First-principles data

HfMn6Ga6 [#191] (fixed HfMn6Sn6 cell) was studied in DFT (PBEsol), where its mean nearest-neighbor separation equals 2.668 Å and its average first-shell bond length around the Ga site equals 2.906 Å. Within DFT (PBEsol), ordered Si0.5Ge0.25Sn0.25 [#156] (-2.25% strain along [1-100], no Poisson relaxation) is found to have a mean nearest-neighbor separation of 2.432 Å, a shortest Si–X distance (X in the first shell) of 2.390 Å and a distance from Si to its farthest first-shell neighbor of 2.586 Å. WRu2Co [P4/mmm] (on the lattice of TaRu2Co) was studied in DFT (PBEsol), where its mean nearest-neighbor separation equals 2.667 Å and its average distance from the W site to its 12 nearest neighbors equals 2.669 Å. Within DFT (PBE), GaN [#194] (fixed AlN cell) is found to have a mean nearest-neighbor separation of 1.914 Å and an average distance from the Ga site to its 5 nearest neighbors of 1.983 Å.